Simulation summary

the reactant complex of the gas-phase abstraction Co(tmeda)Cl2 + H → Co(tmeda)Cl + HCl, triplet; tmeda: tetramethylethylenediamine; PBE0-D3(BJ)//ωB97X-D3(BJ) (remark: not checked against measurements); relative enthalpy at 298 K (vs. separated reactants): -82.2 kJ mol⁻¹
the product complex of the gas-phase reaction WF6 + HOSiH2OSiH2OH → W(OSiH2OSiH2OH)F5 + HF, singlet; path: proton relay through the neighboring OH; second reactant: a molecular model of a pair of neighbouring silanols; surface modeled: silica; r2SCAN-D4//ωB97X-D3(BJ) (remark: not checked against measurements); relative enthalpy at 298 K (vs. separated reactants): -49.0 kJ mol⁻¹
product complex of the vapor-phase ligand redistribution AlCl₃ + AlH₃ → AlHCl₂ + AlH₂Cl, singlet spin state; r2SCAN-D4//ωB97X-D3(BJ) (remark: not checked against measurements); relative enthalpy at 298 K (vs. separated reactants): -147.0 kJ mol⁻¹
pre-reactive complex for CH₃C(O)OH + cyclo-(OSiH₂OSiH₂OSiH₂OSiH₂) → CH₃C(O)OSiH₂OSiH₂OSiH₂OSiH₂OH (gas phase), singlet; second reactant: a molecular model of a siloxane ring of four Si; surface modeled: silica; PBE0-D3(BJ)//ωB97X-D3(BJ) (remark: not checked against measurements); relative enthalpy at 298 K (vs. separated reactants): -32.5 kJ mol⁻¹
encounter complex in the gas-phase silyl-transfer reaction between InCl₃ and SiHCl₃ yielding In(SiCl₃)Cl₂ and HCl, singlet spin state; ωB97M-V//ωB97X-D3(BJ) (remark: not checked against measurements); relative enthalpy at 298 K (vs. separated reactants): -31.5 kJ mol⁻¹
reactant complex of the gas-phase abstraction Ru(EtCp)2 + OH → Ru(cyclo[C(CH2CH2)CHCHCHCH])(EtCp) + H2O, multiplicity: doublet; ωB97M-V//ωB97X-D3(BJ) (remark: not checked against measurements); relative enthalpy at 298 K (vs. separated reactants): -30.1 kJ mol⁻¹
the reactant complex of the gas-phase protolysis Cu(Me-amd) + N2H4 → Cu(NH2NH) + HMe-amd, singlet; HMe-amd: N,N'-dimethylacetamidine, Me-amd: N,N'-dimethylacetamidinate; r2SCAN-D4//ωB97X-D3(BJ) (remark: not checked against measurements); relative enthalpy at 298 K (vs. separated reactants): -153.1 kJ mol⁻¹
an intermediate of the gas-phase ligand exchange RuCl2(CO)3 + AlH3 → RuHCl(CO)3 + AlH2Cl, singlet, with both the old and the new bonds; PW6B95-D3(BJ)//ωB97X-D3(BJ) (remark: not checked against measurements); relative enthalpy at 298 K (vs. separated reactants): -242.8 kJ mol⁻¹
pre-reaction complex for the gas-phase abstraction reaction AlH(CH₃)₂ + OH → AlH(CH₂)(CH₃) + H₂O, multiplicity: doublet; PW6B95-D3(BJ)//ωB97X-D3(BJ) (remark: not checked against measurements); relative enthalpy at 298 K (vs. separated reactants): -222.3 kJ mol⁻¹
the reactant complex of the gas-phase reaction Si(OCH3)3(CH2CH2CH3) + Si(O)(OSiH3)3 → Si(OCH3)3(CH2CH2CH2) + Si(OH)(OSiH3)3, doublet; second reactant: a molecular model of a non-bridging oxygen, which is an Si-O radical; surface modeled: silica; ωB97M-V//ωB97X-D3(BJ) (remark: not checked against measurements); relative enthalpy at 298 K (vs. separated reactants): -42.5 kJ mol⁻¹
the product complex of the gas-phase ligand exchange Ir(CH2CHCH2)(CO)3 + SiH2Cl2 → IrCl(CO)3 + SiH2ClCH2CHCH2, singlet; PBE0-D3(BJ)//ωB97X-D3(BJ) (remark: not checked against measurements); relative enthalpy at 298 K (vs. separated reactants): -16.2 kJ mol⁻¹
the product complex of the gas-phase abstraction MoOF4 + SiH3 → MoOF3 + SiH3F, doublet; ωB97M-V//ωB97X-D3(BJ) (remark: not checked against measurements); relative enthalpy at 298 K (vs. separated reactants): -274.1 kJ mol⁻¹
product complex of the gas-phase reaction Si(CH3)3(NHSi(CH3)3) + Si(OH)2(OSiH3)2 → Si(CH3)3(OSi(OH)(OSiH3)2) + Si(CH3)3(NH2), singlet; second reactant: a molecular model of a geminal silanol; surface modeled: silica; PBE0-D3(BJ)//ωB97X-D3(BJ) (remark: not checked against measurements); relative enthalpy at 298 K (vs. separated reactants): -104.4 kJ mol⁻¹
intermediate of the gas-phase ligand exchange Co(acac)2 + BH3 → CoH(acac) + BH2OC(CH3)(CHC(CH3)(O)), quartet, with both the old and the new bonds; acac: acetylacetonate; PBE0-D3(BJ)//ωB97X-D3(BJ) (remark: not checked against measurements); relative enthalpy at 298 K (vs. separated reactants): -87.6 kJ mol⁻¹
the reactant complex of the gas-phase ligand exchange MoCl5 + SiH3N(CH3)2 → Mo(N(CH3)2)Cl4 + SiH3Cl, doublet; PBE0-D3(BJ)//ωB97X-D3(BJ) (remark: not checked against measurements); relative enthalpy at 298 K (vs. separated reactants): -68.6 kJ mol⁻¹
pre-reactive complex in the gas-phase reaction of MoO₂Br₂ with Si(OSiH₃)₃ to give MoO₂Br and SiBr(OSiH₃)₃, doublet; second reactant: a molecular model of an E′ centre, which is a threefold Si with an unpaired electron; surface modeled: silica; PBE0-D3(BJ)//ωB97X-D3(BJ) (remark: not checked against measurements); relative enthalpy at 298 K (vs. separated reactants): -29.4 kJ mol⁻¹
intermediate of the gas-phase reaction HN(CH3)2 + Si(OCH3)(OSiH3)3 → CH3OH + Si(OSiH3)3(N(CH3)2), singlet, whose only reacting bonds are the old H-N and the new Si-N; second reactant: a molecular model of a methoxy group; surface modeled: silica; PW6B95-D3(BJ)//ωB97X-D3(BJ) (remark: not checked against measurements); relative enthalpy at 298 K (vs. separated reactants): 72.2 kJ mol⁻¹
product complex of the vapor-phase ligand redistribution Co(CH₂CHCH₂)(CO)₃ + Zn(C₂H₅)₂ → Co(C₂H₅)(CO)₃ + Zn(CH₂CHCH₂)(C₂H₅), singlet spin state; PW6B95-D3(BJ)//ωB97X-D3(BJ) (ωB97X-V for some structures) (remark: not checked against measurements); relative enthalpy at 298 K (vs. separated reactants): 31.4 kJ mol⁻¹
MoCl₅···Si(OOH)(OSiH₃)₃ reactant complex leading to Mo(OOSi(OSiH₃)₃)Cl₄ and HCl in the gas phase, doublet; second reactant: a molecular model of a hydroperoxide; surface modeled: silica; ωB97M-V//ωB97X-D3(BJ) (remark: not checked against measurements); relative enthalpy at 298 K (vs. separated reactants): -71.8 kJ mol⁻¹
reactant complex of the gas-phase abstraction Pt(CH3)2(cod) + CH3 → Pt(CH2)(CH3)(cod) + CH4, doublet; cod: 1,5-cyclooctadiene; PBE0-D3(BJ)//ωB97X-D3(BJ) (remark: not checked against measurements); relative enthalpy at 298 K (vs. separated reactants): -30.5 kJ mol⁻¹
gas-phase complex formed by MoOCl₄ and SiF(OH)(OSiH₃)₂ before they react to give MoO(OSiF(OSiH₃)₂)Cl₃ with loss of HCl, singlet; second reactant: a molecular model of a silanol beside a fluoride; surface modeled: silica; PBE0-D3(BJ)//ωB97X-D3(BJ) (remark: not checked against measurements); relative enthalpy at 298 K (vs. separated reactants): -61.5 kJ mol⁻¹
post-reactive complex in the gas-phase reaction of Ni(CH₂CHCH₂)₂ with CH₃OH to give Ni(CH₂CHCH₂)(CH₃O) and CH₃CHCH₂, singlet spin state; r2SCAN-D4//ωB97X-D3(BJ) (remark: not checked against measurements); relative enthalpy at 298 K (vs. separated reactants): -25.0 kJ mol⁻¹
entrance-channel complex for gas-phase formation of Ir(SiH₂Cl)Cl₂ from IrCl₃ and SiH₂ by insertion, multiplicity = 3; PW6B95-D3(BJ)//ωB97X-D3(BJ) (remark: not checked against measurements; strong spin-orbit coupling is left out); relative enthalpy at 298 K (vs. separated reactants): -285.3 kJ mol⁻¹
pre-reaction complex of the gas-phase ligand exchange SiCl(CH₃)₃ + BH₃ → SiH(CH₃)₃ + BH₂Cl, singlet spin state; r2SCAN-D4//ωB97X-D3(BJ) (remark: not checked against measurements); relative enthalpy at 298 K (vs. separated reactants): -30.9 kJ mol⁻¹